Calculated properties

In2Te5(I) (space group Cc)
functional: r²SCAN and r²SCAN+rVV10
high-frequency dielectric constant ε_∞: 11.8
phonon contribution to the static permittivity: 22.7
index of refraction: 3.44
birefringence: 0.812
optical reflectivity at photon energies below E_g: 0.301
high-frequency polarizability α_∞: 45.9 Å³ per formula unit

CaAl2Ge2O8 (space group P-3)
functional: hybrid DFT (HSE06)
high-frequency dielectric constant ε_∞: 2.62
index of refraction: 1.62
birefringence: 0.002
optical reflectivity at photon energies below E_g: 0.056
high-frequency polarizability α_∞: 14.9 Å³ per formula unit
lab value: CaAl2Ge2O8 (phase not stated): refractive index 1.647 (at 589 nm, greatest principal value)